compound; case; theory; remark; zero-point component ΔE_ZPE of the Gibbs activation energy at 25 °C [kJ mol⁻¹]; thermal enthalpy part of the Gibbs energy barrier at 25 °C [kJ mol⁻¹]; -TΔS term in the Gibbs free energy barrier at 25 °C [kJ mol⁻¹]
scission of the Sn-O linkage in Sn(OH)₃-OGa(OH)₂(H₂O), a cluster model for an oxide containing In, Ga, Zn or Sn such as IGZO or ITO, by H₃PO₄ in water; 3 further explicit waters, etchant at 1 mol/L, a path on which the metal first binds the new group; ωB97M-V/SMD//B3LYP-D4; "this method missed its lab check; a lower path may exist; the metal has fewer neighbors than in many solids, so may react far more easily than its film; the metal may hold too few waters; ωB97M-V's barriers on metals are below measured ones; forms with a further bridge, which can be much lower, were left out"; 0.6; -4.8; 10.0